{"formula": "SiMe3Cl adsorbed on hydroxylated hexagonal La2O3(0001), with 10.0 OH per nm²", "case": "not dissociated, surface concentration 0.83E14 cm-2", "xc": "r²SCAN+rVV10", "remark": "one of several forms of this termination; the surface is metastable, as it has a lower form; at best metastable, as a reacted form is lower in r2SCAN+rVV10", "E_def(surface) [eV]": 0.05, "E(adsorbate in adsorbed geometry) − E(relaxed free adsorbate) [eV]": 0.01, "interaction energy (E_int) of the distorted fragments, adsorbate and surface [eV]": -0.66, "dispersion component of the adsorption energy from the nonlocal correlation functional [eV]": -0.34}
{"formula": "H2S adsorbed on bare Si(111), with adatoms and rest atoms (2×2)", "case": "not dissociated, surface concentration 0.65E14 cm-2", "xc": "r²SCAN+rVV10", "remark": "at best metastable, as a reacted form is lower in r2SCAN+rVV10", "E_def(surface) [eV]": 0.00, "E(adsorbate in adsorbed geometry) − E(relaxed free adsorbate) [eV]": 0.00, "interaction energy (E_int) of the distorted fragments, adsorbate and surface [eV]": -0.35, "dispersion component of the adsorption energy from the nonlocal correlation functional [eV]": -0.14, "zero-point energy change upon adsorption (ΔZPE) [eV]": 0.03, "top harmonic vibrational wavenumber of the adsorbate [cm-1]": 2676}